Computed values

compound & symmetry & system & theory & remark & result \\
\hline
gas-phase dissociative electron attachment e⁻ + As(OEt)2 → As(OEt) + OEt⁻ & - & - & B2GP-PLYP-D3(BJ)//ωB97X-D3(BJ) & not checked against measurements & thermochemical threshold at 0 K 1.41 eV \\
InP & F-43m & in uniaxial strain normal to (100), lateral lattice held & r2SCAN & - & minimum eigenvalue of the acoustic tensor at 33% tensile strain 1.6 GPa \\
reactant complex for Al(CH3)3 + SiF(OH)(OSiH3)2 → Al(OSiF(OSiH3)2)(CH3)2 + CH4 in the gas phase & - & singlet; second reactant: a molecular model of a silanol beside a fluoride; surface modeled: silica & PW6B95-D3(BJ)//ωB97X-D3(BJ) & not checked against measurements & H(298 K) − ΣH(free reactants, 298 K) -71.9 kJ mol⁻¹ \\
α-cristobalite SiO2(101) with 4.9 single silanols per nm² & - & band of the skeletal bend at CH bonded to two C and Ru (mixed with the antisymmetric Ru-C stretch of CH bonded to two C and Ru; the lower in wavenumber of 2 such; 2 modes per cell) at the reacting site after the step O-H* + RuCp2 → O-Ru(C5H5)* + CpH, 1.6 nm² cell & r²SCAN+rVV10 & such values missed their lab check in r2SCAN+rVV10; the product may have lower forms & position of the band's lowest-lying mode in the harmonic approximation 577 cm^-1; harmonic wavenumber of the highest mode in the band 587 cm^-1 \\
hydroxylated m-ZrO2(-111) with 4.5 × 10¹⁴ bridging OH/cm² & - & reaction O-H* + Ru(EtCp)2 → O-Ru(EtCp)* + EtCpH (Ru(EtCp)2 = bis(ethylcyclopentadienyl)ruthenium) at a full inhibitor layer of butanethiol (bound by BuSH + OH* → C4H9S* + H2O; 3.0 per nm²), less one molecule per cell,, in-plane cell area 1.33 nm², pressure of the gas 10 Pa & transition-state theory on rev-vdW-DF2//r²SCAN+rVV10 & not checked against measurements; from a constrained structure, not a true saddle; other bonds change too; with estimated vibrations & base-10 logarithm of the reverse rate coefficient in s⁻¹ at 250 °C 10.6 \\
polar orthorhombic Hf0.5Zr0.5O2 (space group Pca2₁) & - & biaxially strained (+3%) (101) film, one Hf16Zr16O64 special quasi-random supercell, monodomain state, direction 1 the long axis and direction 3 the polar axis, with P measured from fluorite & r²SCAN+rVV10 & not checked against measurements; functionals disagree widely & piezoelectric coefficient e33 -2.29 C/m2 \\
cation–anion codoped Pca2₁ ZrO2 (Y on 3.12% of cation sites, F on 1.56% of anion sites) & - & zero external stress, single Zr31YO63F SQS cell, lowest-lying free (unconstrained) switching path found, 32-f.u. cell & r2SCAN & not checked against measurements; its saddle is one of uniform reversal & switching barrier E_b 39.6 meV per formula unit \\
ZnGaInO4 & P2/m & Se dopant on an O site (Se(O)), ordered-cation cell, O site, neighbours 1 Ga + 3 In, d_avg = 2.15 Å, M = 0 μB (q = +6), M = 1 μB (q = +5), metastable at q = +6 & r2SCAN & it has rearranged away from the named sites; the same atoms are lower as another defect; one charge is never the lowest (negative U); an unsure charge correction; one vibration describes it poorly; one charge would lose its carrier to a band; such values missed their lab check & 1D effective phonon energy ħΩ, charge +6, +6/+5 CCD 41 meV; 1D effective phonon energy ħΩ, charge +5, +6/+5 CCD 24 meV \\
monoclinic HfO2 & P21/c & Sn-vacancy pair (Sn(Hf)–Vac(O)), 3-fold Hf-coordinated O site, mean distance 2.08 Å, total magnetic moment 0 μB for q = +2 and 1 μB for q = +1, metastable configuration for q = +2 & HSE06 & one charge is never the lowest (negative U); such values missed their lab check & emission bandwidth at 0 K for electron capture by a center of charge +2 0.53 eV \\
H-passivated Ge(110) & - & reaction SiH3(g) + H* → SiH4(g) (abstraction by a radical) at a surface Ge atom, cell cross-section 1.36 nm² parallel to the surface & HSE06-D3(BJ)//r²SCAN+rVV10 with a ωB97M-V cluster correction & r2SCAN+rVV10 missed its lab check on barriers; no saddle was found; the barrier from the intact adsorbed state is unknown & energetic span δE, max(E_j − E_i) with state j after state i, desorption included 0.19 eV \\
Si & - & Ga-In pair (Ga(Si)–In(Si)), lowest-energy structure taken separately for each charge & DD-r²SCAN & the pair may not be bound & P_min (q = -2, E_F at VBM), lowest principal value of the elastic dipole tensor P_ij (P > 0 for expansion) 8.2 eV; middle principal elastic dipole moment at charge -2, Fermi level at VBM (sign convention: positive expands the crystal) 8.8 eV; P_1 in the -2 charge state for E_F = E_v (elastic dipole principal values ordered P_1 ≥ P_2 ≥ P_3, positive for dilatation of the crystal) 8.8 eV \\
W_6 on clean α-Al2O3(0001) & - & prior to any reaction with the substrate & rev-vdW-DF2 & the same calculation in r2SCAN+rVV10 missed its lab check; the flat form isn't level & energy of the heaped or upright form less the flat-lying form -0.45 eV \\